Calculated properties

rev-vdW-DF2 predicts that CCCCC adsorbed on Al/Cu-terminated η2-CuAl (001) (b < c < a axis convention) (remark: this method missed its lab check) has a formation energy ΔEf with respect to gaseous CH4 and H2 of 9.35 eV.
RPBE//rev-vdW-DF2 gives atomic O on Al–Rh-terminated RhAl(110) in the presence of 8.9 preadsorbed O per nm² (surface cell area 1.01 nm²) (remark: the same calculation in rev-vdW-DF2 missed its lab check on clean surfaces; the surface itself rearranges; the layer rearranges into a higher form than its reference, and a lower one may exist; may include a further rebuilding of the surface) a formation energy ΔEf with respect to gaseous H2O and H2 of 0.22 eV and an adsorption energy difference from the bare surface (positive if weaker) of 0.35 eV.